Calculated properties

We ran DD-PBE0 on HSE06 geometries on a substitutional Co impurity at the Hf site in ordered Hf0.5Zr0.5O2 (Pc) (polar orthorhombic phase, Hf and Zr in alternate (001) planes, charge -3, spin 1, about C1 symmetry, nucleus: Zr with 7 O at 1.97 to 2.29 Å, 3.15 Å from the atom with the most spin) (remark: not checked against measurements) and found that its quadrupole coupling eQVzz/h of ⁹¹Zr is -40.2 MHz.
We ran r²SCAN on HSE06 geometries on a substitutional Fe impurity at the Ga site complexed with a substitutional Ca impurity at the Ga site in α-gallium nitride (charge -1, spin 5/2, about Cs symmetry, nucleus: N with 1 Fe at 1.89 Å, 2 Ga at 1.89 to 1.90 Å and 1 Ca at 2.23 Å, 1.89 Å from the atom with the most spin) and found that its quadrupole coupling eQVzz/h of ¹⁴N is -1.87 MHz and its net spin on the atom (in its Voronoi cell) is 0.271 electrons.
We ran r²SCAN on r²SCAN+rVV10 geometries on an O atom (bonded to C and Si, and to Mo of the surface; one of 2 alike) of intact adsorbed Si(OEt)4 on O-covered Mo(110) (0.50 ML, threefold sites, 2×1) (coverage 0.89 per nm²) (remark: at best metastable, as a reacted form is lower) and found that its Bader charge of O (ground state) is -1.37 e, its Bader charge of O (with the core hole, counting its charge) is -0.82 e, its adsorbate's gain of Bader electrons with the core hole (which overstates the charge transfer) is 0.31 and its range of the initial-state O 1s shifts over the like atoms (highest less lowest) is 0.05 eV.
When the reaction Si-O + CH3OH → Si-OCH3 + H-O of one molecule with one Si-O bond in amorphous Si2N2O (at one 1.63 Å bond picked for a low transition state and for a low product, with the attacked Si bonded to 3 O and 1 N, and the leaving O to 2 Si at an angle of 120° to the bond, with the molecule beside it, before it reacts) is calculated with r²SCAN+rVV10 (remark: a learned potential made the glass), the Bader charge of the attacked Si is 3.22 e, the Bader charge of the leaving O is -1.63 e, the Bader charge of the molecule's O is -1.33 e and the Bader charge of the transferred H is 0.68 e.